Computed values

We ran r2SCAN+rVV10 on a C atom (in C2HCoO2; bonded to O and Co; one of 2 alike) of the adsorbed product of the step Si-H* + CoCp(CO)2 → Si-Co(CO)2* + CpH on Si(100)-(2×1), with one H on each dimer atom (coverage 0.85 per nm²) (remark: the product may have lower forms) and found that its bonded C–O distance is 1.15 Å, its bonded C–Co distance is 1.76 Å and its Δz above the uppermost heavy atom of the adsorbate-free surface is 1.8 Å.

When a C atom (bonded to O and 2 C, and to As of the surface) of intact adsorbed hexafluoroacetylacetone (enol) on bare In0.5Ga0.5As(110) (coverage 0.69 per nm²) is calculated with r2SCAN+rVV10 (remark: the alloy is an ordered stand-in), the bonded C–O distance is 1.39 Å, the shortest C–C bond length is 1.48 Å, the max. C-C bond distance is 1.54 Å, the carbon–arsenic bond distance to the surface is 2.12 Å and the Δz above the uppermost heavy atom of the adsorbate-free surface is 1.3 Å.

We ran r2SCAN+rVV10 on a C atom (in C4O4W; bonded to O and W, and to 2 Co of the surface) of the adsorbed product of the step W(CO)5* → W(CO)4* + CO* (earlier: W(CO)6 dissociates at its bond to CO) on bare Co(0001) (coverage 1.19 per nm²) (remark: the product may have lower forms) and found that its bonded C–O distance is 1.21 Å, its bonded C–W distance is 2.09 Å, its smallest r(C–Co) to a substrate atom is 1.95 Å, its d_max(C–Co_surf) is 2.41 Å and its Δz above the uppermost heavy atom of the adsorbate-free surface is 1.8 Å.

We ran RPBE at r2SCAN's lattice on C on O's site next to La on Zr's site in HfZrO4 (Pc) (polar orthorhombic phase, Hf and Zr in alternate (001) planes, charge -1, at a 4-fold site of O, C1 symmetry) and found that its d(C–O) at the defect is 1.564 Å.